Simulation summary

ScSbO$_{3}$ (No. 148) was studied in vdW-DF-cx, where its volume equals 16.0 Å³ per atom.

ZrMnB$_{4}$ (No. 191) was studied in DFT-r2SCAN, where its density equals 5.80 g/cm³, its energy above competing phases equals 35 meV/atom, its cohesive energy equals 6.28 eV/atom and its states at Fermi level equals 0.11 per eV per atom.

IrGeP (Pmn21) (temperature: 300) was studied in Boltzmann equation in PET-MAD, on a structure that the potential relaxed and DFT didn't, where its share of the lattice thermal conductivity that is tunnelling between modes at 300 K by the Boltzmann equation in a learned potential equals 0.13 %, its share of the heat-carrying phonons' scattering that is by four-phonon collisions at 300 K by the Boltzmann equation in a learned potential equals 3.7 %, its free path beyond which half of the heat is carried at 300 K by the Boltzmann equation in a learned potential equals 84.0 nm, its lattice thermal conductivity along a at 300 K by the Boltzmann equation in a learned potential equals 20.62 W/(m K), its lattice thermal conductivity along b at 300 K by the Boltzmann equation in a learned potential equals 22.50 W/(m K) and its lattice thermal conductivity along c at 300 K by the Boltzmann equation in a learned potential equals 26.36 W/(m K).

Within DFT-r2SCAN, Co$_{4}$Ga$_{2}$O$_{9}$ (No. 165) is found to have a shear modulus of 138 GPa and a Young's modulus of 353 GPa.

Ta3C2N (P63/mmc) (spin-orbit: if heavy) was studied in the bands' velocities (r2SCAN, with PBEsol's spin-orbit correction), where its plasma energy in r2SCAN, with any correction for spin-orbit coupling equals 2.28 eV.

3R-MoSe2 (R3m) was studied in r2SCAN+rVV10, where its net magnetic moment equals 0.00 μB per atom.

SrAg6Al4Ge2O12 (C2/m) (compare: mixture) was studied in PBEsol against the same mixture relaxed again, where its energy in PBEsol above the mixture of its competing phases equals 20 meV per atom.

Rb2NaIn3Te6 (P-3m1) was studied in r2SCAN+rVV10, where its volume equals 33.3 Å³ per atom.

Within DFT-r2SCAN, Cs$_{2}$CuVTe$_{3}$S (No. 2) is found to have a bulk modulus of 15 GPa.

Ba4SrGe2N6 (Cc) (gap: HSE06, wavelength: 193, period: 100, width: 30, height: 150) was studied in Meep, on r2SCAN with the gap of HSE06, where its wire-grid extinction ratio at 193 nm equals 43.7 dB and its wire-grid transmittance at 193 nm equals 27 %.

MnP-type platinum silicide was studied in DFT-r2SCAN, where its highest zone-centre line's slope with pressure equals 2.36 cm⁻¹ per GPa, its highest zone-centre line's Grüneisen parameter equals 1.07, its highest Raman-active line's slope with pressure equals 2.14 cm⁻¹ per GPa, its least Grüneisen parameter of a zone-centre line above 50 cm⁻¹ equals 0.98, its bulk modulus under hydrostatic pressure equals 188 GPa and its highest vibration at Γ, without the longitudinal shift equals 412 cm⁻¹.

Sr$_{2}$CaLaIr (No. 123) was studied in DFT-r2SCAN, where its net magnetic moment equals 0.00 μB per atom.